The (010) surface of InGa2N3 [Cm] (10.0 Å film) was studied in PBE+D3(BJ), where its E_vac − E_CBM equals 4.27 eV. A neutral P vacancy (site 1 of 2) in B3P2Sb [P3m1] (24-atom cell, from the pure elements) was studied in PET-OMat-S (machine-learned potential), where its formation energy E_f equals 4.16 eV. Within PBE, the (11-20) surface of alpha-Ta2C [P-3m1] (6.2 Å film) is found to have a work function Φ of 3.61 eV. Within EAM (force field), the AgCu(001) surface [P4/nmm] (7.2 Å thick layer) is found to have a surface energy of 0.94 J/m^2. Within PET-MAD-S 1.6+D3(BJ) (machine-learned potential), CsRbTiF6 [P3m1] is found to have an elastic stiffness c44 of 16.93 GPa, an isotropic Poisson ratio (VRH) of 0.266, an aggregate compressional wave velocity V_P of 3.628 km/s, a S-wave velocity of the polycrystalline material of 2.047 km/s and a Θ_D (elastic) of 264.4 K. the MnCo2Ge(110) surface [Fm-3m] (6.0 Å thick layer) was studied in PBEsol, where its magnetic moment per atom equals 1.06 μ_B/atom. A sheet of SbNbTe4 [Pmn21] (1 layer) was studied in PBE+D3(BJ), where its average distance from each atom to its closest neighbor equals 2.875 Å, its thickness between the outermost atoms equals 4.774 Å, its lattice constant a equals 3.679 Å and its b-axis length equals 6.160 Å. A sheet of VSnSe4 [C2/m] (2 layers) was studied in PBE+D3(BJ) (remark: doubtful), where its degree of spin polarisation around E_F equals 46.60 %.